ZrCuGa (010) in Pnma, d_slab = 6.2 Å
functional: LDA
remark: doubtful: it includes the strain energy of another functional's geometry
surface energy σ: 2.13 J m-2

TiMn₂Ga₃ (100) in Cmmm, d_slab = 5.7 Å
functional: MACE-MPA-0 (machine-learned potential)
surface energy σ: 1.43 J m-2

La₂RhGa (010) in P2₁/m, d_slab = 5.9 Å
functional: GGA-PBEsol
surface energy σ: 1.04 J m-2

NbCuSn (010) in Pnma, d_slab = 7.8 Å
functional: r²SCAN
surface energy σ: 1.71 J m-2

KHoS2 in R-3m, (11-20) surface, 8.0 Å film
functional: GGA-PBEsol
remark: not the ground state
surface energy σ: 0.69 J m-2

Ir₂ZnAl (110) in Fm3̄m, d_slab = 12.7 Å
functional: LDA
remark: doubtful: it includes the strain energy of another functional's geometry
surface energy σ: 2.51 J m-2

Zr2Zn3 in Fdd2, (100) surface, 9.3 Å film
functional: HSE12s
remark: doubtful: it includes the strain energy of another functional's geometry
surface energy σ: 1.80 J m-2

Co4ZnAl5 in P4/mmm, (110) surface, 4.0 Å film
functional: BEEF-vdW
remark: doubtful: it includes the strain energy of another functional's geometry
surface energy σ: 1.92 J m-2

Fe2Ni7 in P-31m, (0001) surface, 6.0 Å film
functional: optB88-vdW
remark: doubtful: it includes the strain energy of another functional's geometry
surface energy σ: 2.34 J m-2

BaAgSbSe₃ (010) in P2₁/m, d_slab = 12.7 Å
functional: HISS+SOC
remark: doubtful: it includes the strain energy of another functional's geometry
surface energy σ: 0.38 J m-2

CoNiAl₃ (010) in Imm2, d_slab = 3.6 Å
functional: MACE-MPA-0 (machine-learned potential)
surface energy σ: 1.60 J m-2

FrScSe2 in P63/mmc, (11-20) surface, 6.0 Å film
functional: GGA-PBEsol
surface energy σ: 0.45 J m-2

ZrAu₂Ga (110) in Fm3̄m, d_slab = 9.3 Å
functional: PET-MAD-S 1.6 (machine-learned potential)
surface energy σ: 1.12 J m-2

HfTiNi₂ (100) in P2₁/m, d_slab = 4.7 Å
functional: HSE06
remark: doubtful: it includes the strain energy of another functional's geometry
surface energy σ: 1.83 J m-2

Hf₅AlPb₂ (101) in I4/mcm, d_slab = 4.9 Å
functional: HSE03
remark: doubtful: it includes the strain energy of another functional's geometry
surface energy σ: 1.47 J m-2

Hf₄ZrC₂N₃ (100) in C2/m, d_slab = 9.3 Å
functional: PET-OMAD-S (machine-learned potential)
surface energy σ: 3.06 J m-2